Task: estimate the r2SCAN result for ordered NbMoSe$_{0.5}$S$_{2.5}$ [Pm].
Answer: mean bond length at the Se site for 3-fold coordination 2.471 Å and mean bond length at the S site for 3-fold coordination 2.486 Å

Q: What does LDA give for ordered In$_4$Se$_{2.75}$S$_{0.25}$ [Pm]?
A: The mean bond length at the Se site for 3-fold coordination is 2.708 Å and the mean bond length at the S site for 3-fold coordination is 2.622 Å.

Q: What does r2SCAN give for In$_2$Se$_3$TeZn [Cm]?
A: The mean bond length at the Se site for 3-fold coordination is 2.571 Å and the mean bond length at the Te site for 3-fold coordination is 2.744 Å.

Task: estimate the PBE result for SSeSn [Imma].
Answer: mean bond length at the Se site for 3-fold coordination 2.737 Å

Task: estimate the PBEsol result for Sb4Se2STe3 [C2/m].
Answer: mean bond length at the Se site for 3-fold coordination 2.804 Å and mean bond length at the S site for 3-fold coordination 2.906 Å

Q: What does PBE+D3(BJ) give for Nb$_3$SSe$_5$ [Cm]?
A: The mean bond length at the Se site for 3-fold coordination is 2.596 Å and the mean bond length at the S site for 3-fold coordination is 2.457 Å.

Task: estimate the PBE+D3(BJ) result for BiSbSe$_2$Te [P2/m].
Answer: mean bond length at the Se site for 3-fold coordination 2.847 Å

Task: estimate the PBE+D3(BJ) result for ordered W$_{0.25}$Mo$_{0.75}$Se$_{0.25}$S$_{1.25}$Te$_{0.5}$ [Pm].
Answer: mean bond length at the Se site for 3-fold coordination 2.544 Å and mean bond length at the S site for 3-fold coordination 2.405 Å

Q: What does PBEsol give for La$_4$O$_2$SSe$_3$ [Pmc2$_1$]?
A: The mean bond length at the Se site for 3-fold coordination is 2.985 Å.

Q: What does PBE give for ordered Sb$_2$Se$_{0.5}$S$_{0.5}$Te$_2$ [Pm]?
A: The mean bond length at the Se site for 3-fold coordination is 2.828 Å and the mean bond length at the S site for 3-fold coordination is 2.710 Å.

Task: estimate the r2SCAN result for CdIn$_2$S$_2$Se$_2$ [C2].
Answer: mean bond length at the Se site for 3-fold coordination 2.620 Å and mean bond length at the S site for 3-fold coordination 2.513 Å

Q: What does r²SCAN+D3(BJ) give for ordered W$_{0.75}$Mo$_{0.25}$STe$_{0.5}$Se$_{0.5}$ [Pm]?
A: The mean bond length at the Se site for 3-fold coordination is 2.528 Å and the mean bond length at the Te site for 3-fold coordination is 2.706 Å.

Task: estimate the PBE+D3(BJ) result for NbSe$_4$Sn [P2/m].
Answer: mean bond length at the Se site for 3-fold coordination 2.682 Å

Q: What does PBE+D3(BJ) give for monoclinic In6Te4SeS [Cm]?
A: The mean bond length at the Se site for 3-fold coordination is 2.747 Å and the mean bond length at the Te site for 3-fold coordination is 2.888 Å.

Q: What does LDA give for ordered CsHgSbSe$_{0.5}$S$_{2.5}$ [Cm]?
A: The mean bond length at the Se site for 3-fold coordination is 2.681 Å and the mean bond length at the S site for 3-fold coordination is 2.659 Å.

Q: What does PBE+D3(BJ) give for ordered Sn$_{0.5}$Ge$_{0.5}$Se$_{0.5}$S$_{1.5}$ [Pm]?
A: The mean bond length at the Se site for 3-fold coordination is 2.595 Å and the mean bond length at the S site for 3-fold coordination is 2.519 Å.

Task: estimate the r2SCAN result for BiSbSeTe$_2$ [Cm].
Answer: mean bond length at the Se site for 3-fold coordination 2.973 Å

Task: estimate the PBE+D3(BJ) result for Sn3Se4S2 [P-1].
Answer: mean bond length at the Se site for 3-fold coordination 2.723 Å

Task: estimate the PBE+D3(BJ) result for ordered In$_{0.75}$Ga$_{0.25}$Se [Pm].
Answer: mean bond length at the Se site for 3-fold coordination 2.617 Å

Task: estimate the r2SCAN result for iridium diselenide [C2/m].
Answer: mean bond length at the Se site for 3-fold coordination 2.492 Å

Task: estimate the PBE+D3(BJ) result for ordered SnS$_{0.5}$TeSe$_{0.5}$ [P2/m].
Answer: mean bond length at the Se site for 3-fold coordination 2.761 Å and mean bond length at the Te site for 3-fold coordination 2.927 Å